First-principles data

Calculations on Ca2AgAu2 [P4/mbm] with r2SCAN yield a σ_abs/V for a small spherical nanoparticle in water at λ = 400–700 nm of 35 μm²/μm³ and a σ_abs/V for a small spherical nanoparticle in water at λ = 700–1350 nm of 5.7 μm²/μm³.
With r2SCAN, we obtain for CaLaRhPt [Amm2] a σ_abs/V for a small spherical nanoparticle in water at λ = 400–700 nm of 14 μm²/μm³ and a σ_abs/V for a small spherical nanoparticle in water at λ = 700–1350 nm of 4.2 μm²/μm³.
Calculations on Ba2AuAl7 [P-4m2] with r2SCAN yield a σ_abs/V for a small spherical nanoparticle in water at λ = 400–700 nm of 12 μm²/μm³ and a σ_abs/V for a small spherical nanoparticle in water at λ = 700–1350 nm of 5.4 μm²/μm³.
With r2SCAN, we obtain for Zr2V3Fe [R-3m] a σ_abs/V for a small spherical nanoparticle in water at λ = 400–700 nm of 12 μm²/μm³ and a σ_abs/V for a small spherical nanoparticle in water at λ = 700–1350 nm of 3.2 μm²/μm³.